Gd3GaO [#221] by r2SCAN (remark: not the ground state) -> C44 24.53 GPa, maximum local spin moment 7.113 Bohr magnetons, Voigt-Reuss-Hill Poisson ratio ν_VRH 0.331, longitudinal sound velocity v_l (polycrystalline) 3.720 km s⁻¹, transverse acoustic velocity v_T in polycrystalline form 1.868 km s⁻¹, Debye temperature (elastic) 224.1 K
CaLaNi2As2 [#164] by PET-OMat-S (machine-learned potential) -> C44 35.65 GPa, Voigt-Reuss-Hill Poisson ratio ν_VRH 0.299, longitudinal sound velocity v_l (polycrystalline) 4.567 km s⁻¹, transverse acoustic velocity v_T in polycrystalline form 2.447 km s⁻¹, Debye temperature (elastic) 299.0 K
ZrNbCN [P4/mmm] by PET-OMAD-S (machine-learned potential) -> C44 105.0 GPa, Voigt-Reuss-Hill Poisson ratio ν_VRH 0.260, longitudinal sound velocity v_l (polycrystalline) 7.727 km s⁻¹, transverse acoustic velocity v_T in polycrystalline form 4.401 km s⁻¹, Debye temperature (elastic) 646.3 K
AgHg2InSe4 [#121] by PET-MAD-S 1.6 (machine-learned potential) -> C44 15.44 GPa, Voigt-Reuss-Hill Poisson ratio ν_VRH 0.396, longitudinal sound velocity v_l (polycrystalline) 3.011 km s⁻¹, transverse acoustic velocity v_T in polycrystalline form 1.251 km s⁻¹, Debye temperature (elastic) 137.4 K
Hf4GaPC2 [#187] by PET-MAD-S 1.6 (machine-learned potential) -> C44 133.1 GPa, Voigt-Reuss-Hill Poisson ratio ν_VRH 0.198, longitudinal sound velocity v_l (polycrystalline) 5.302 km s⁻¹, transverse acoustic velocity v_T in polycrystalline form 3.254 km s⁻¹, Debye temperature (elastic) 428.0 K
Sr2IrH5 [#107] by PET-OMAD-S (machine-learned potential) -> C44 27.02 GPa, Voigt-Reuss-Hill Poisson ratio ν_VRH 0.223, longitudinal sound velocity v_l (polycrystalline) 3.826 km s⁻¹, transverse acoustic velocity v_T in polycrystalline form 2.285 km s⁻¹, Debye temperature (elastic) 317.3 K
Na5NCl2 [#166] by PBEsol -> C44 15.46 GPa, Voigt-Reuss-Hill Poisson ratio ν_VRH 0.254, longitudinal sound velocity v_l (polycrystalline) 4.691 km s⁻¹, transverse acoustic velocity v_T in polycrystalline form 2.694 km s⁻¹, Debye temperature (elastic) 323.0 K
Zn2SiO4 [I-42m] by rigid-ion Morse (force field) -> C44 52.48 GPa, Voigt-Reuss-Hill Poisson ratio ν_VRH 0.382, longitudinal sound velocity v_l (polycrystalline) 5.928 km s⁻¹, transverse acoustic velocity v_T in polycrystalline form 2.587 km s⁻¹, Debye temperature (elastic) 376.6 K; vs measured: Zn2SiO4 (willemite, R-3): Debye temperature 815 K (298 K, calorimetric, effective value from heat capacity at room temperature)
In4BP5 [#119] by PET-MAD-S 1.6 (machine-learned potential) -> C44 45.48 GPa, Voigt-Reuss-Hill Poisson ratio ν_VRH 0.292, empirical Vickers hardness estimate 5.587 GPa, longitudinal sound velocity v_l (polycrystalline) 5.221 km s⁻¹, transverse acoustic velocity v_T in polycrystalline form 2.830 km s⁻¹, Debye temperature (elastic) 333.2 K
LiBa2CuO4 [P4/mmm] by optB88-vdW -> C44 52.78 GPa, maximum zone-centre phonon frequency ω_max of the modelled cell 501.3 cm⁻¹, Voigt-Reuss-Hill Poisson ratio ν_VRH 0.306, longitudinal sound velocity v_l (polycrystalline) 5.068 km s⁻¹, transverse acoustic velocity v_T in polycrystalline form 2.680 km s⁻¹, Debye temperature (elastic) 356.9 K
ZrNbAlC [P63mc] by SevenNet-0 (machine-learned potential) -> C44 51.11 GPa, Voigt-Reuss-Hill Poisson ratio ν_VRH 0.341, longitudinal sound velocity v_l (polycrystalline) 5.788 km s⁻¹, transverse acoustic velocity v_T in polycrystalline form 2.841 km s⁻¹, Debye temperature (elastic) 376.0 K
ordered In0.4Ga0.6As0.6Sb0.4 [#160] by MACE-MPA-0 (machine-learned potential) -> C44 18.83 GPa, Voigt-Reuss-Hill Poisson ratio ν_VRH 0.303, empirical Vickers hardness estimate 3.206 GPa, longitudinal sound velocity v_l (polycrystalline) 3.779 km s⁻¹, transverse acoustic velocity v_T in polycrystalline form 2.009 km s⁻¹, Debye temperature (elastic) 218.5 K
ScInW2O8 [P-3m1] by PET-OMat-S (machine-learned potential) -> C44 11.11 GPa, Voigt-Reuss-Hill Poisson ratio ν_VRH 0.284, longitudinal sound velocity v_l (polycrystalline) 3.350 km s⁻¹, transverse acoustic velocity v_T in polycrystalline form 1.841 km s⁻¹, Debye temperature (elastic) 228.8 K
GaAsSe4 [#112] by PET-OMat-S+D3(BJ) (machine-learned potential) -> C44 7.87 GPa, Voigt-Reuss-Hill Poisson ratio ν_VRH 0.342
ordered ZnGe0.5Si0.5Sb2 [#121] by PET-OMat-S (machine-learned potential) -> C44 33.62 GPa, Voigt-Reuss-Hill Poisson ratio ν_VRH 0.293, longitudinal sound velocity v_l (polycrystalline) 3.870 km s⁻¹, transverse acoustic velocity v_T in polycrystalline form 2.093 km s⁻¹, Debye temperature (elastic) 226.4 K
In2AlPAs2 [#156] by PET-MAD-S 1.6 (machine-learned potential) -> C44 27.55 GPa, Voigt-Reuss-Hill Poisson ratio ν_VRH 0.290, empirical Vickers hardness estimate 4.674 GPa, longitudinal sound velocity v_l (polycrystalline) 4.710 km s⁻¹, transverse acoustic velocity v_T in polycrystalline form 2.560 km s⁻¹, Debye temperature (elastic) 288.4 K
ZnBe4SSe4 [#119] by PET-MAD-S 1.6 (machine-learned potential) -> C44 65.77 GPa, Voigt-Reuss-Hill Poisson ratio ν_VRH 0.226, longitudinal sound velocity v_l (polycrystalline) 5.850 km s⁻¹, transverse acoustic velocity v_T in polycrystalline form 3.480 km s⁻¹, Debye temperature (elastic) 440.8 K
Ag2Cu3Ge [#166] by PET-OMat-S (machine-learned potential) -> C44 36.30 GPa, Voigt-Reuss-Hill Poisson ratio ν_VRH 0.341, longitudinal sound velocity v_l (polycrystalline) 4.132 km s⁻¹, transverse acoustic velocity v_T in polycrystalline form 2.029 km s⁻¹, Debye temperature (elastic) 277.7 K
Cd5HgSSe5 [#146] by PET-MAD-S 1.6 (machine-learned potential) -> C44 11.94 GPa, Voigt-Reuss-Hill Poisson ratio ν_VRH 0.367, longitudinal sound velocity v_l (polycrystalline) 3.434 km s⁻¹, transverse acoustic velocity v_T in polycrystalline form 1.573 km s⁻¹, Debye temperature (elastic) 173.0 K
Ti4CuInC2 [P-6m2] by PET-OMAD-S (machine-learned potential) (remark: doubtful: the cell is unstable against strain in DFT) -> C44 51.26 GPa, Voigt-Reuss-Hill Poisson ratio ν_VRH 0.287, longitudinal sound velocity v_l (polycrystalline) 6.113 km s⁻¹, transverse acoustic velocity v_T in polycrystalline form 3.342 km s⁻¹, Debye temperature (elastic) 464.6 K
LaAuZnSb2 [#156] by PBEsol -> C44 21.30 GPa, Voigt-Reuss-Hill Poisson ratio ν_VRH 0.300, longitudinal sound velocity v_l (polycrystalline) 3.449 km s⁻¹, transverse acoustic velocity v_T in polycrystalline form 1.845 km s⁻¹, Debye temperature (elastic) 204.9 K
YGaO2Te [#99] by SevenNet-0 (machine-learned potential) -> C44 11.35 GPa, Voigt-Reuss-Hill Poisson ratio ν_VRH 0.353, longitudinal sound velocity v_l (polycrystalline) 4.246 km s⁻¹, transverse acoustic velocity v_T in polycrystalline form 2.024 km s⁻¹, Debye temperature (elastic) 252.0 K
Sn3Ge2CPb2 [#160] by PET-MAD-S 1.6 (machine-learned potential) -> C44 11.88 GPa, maximum zone-centre phonon frequency ω_max of the modelled cell 583.5 cm⁻¹, Voigt-Reuss-Hill Poisson ratio ν_VRH 0.347, longitudinal sound velocity v_l (polycrystalline) 3.119 km s⁻¹, transverse acoustic velocity v_T in polycrystalline form 1.510 km s⁻¹, Debye temperature (elastic) 164.4 K
KScSeTe [#160] by MACE-MPA-0 (machine-learned potential) -> C44 19.36 GPa, Voigt-Reuss-Hill Poisson ratio ν_VRH 0.245, longitudinal sound velocity v_l (polycrystalline) 3.917 km s⁻¹, transverse acoustic velocity v_T in polycrystalline form 2.276 km s⁻¹, Debye temperature (elastic) 242.4 K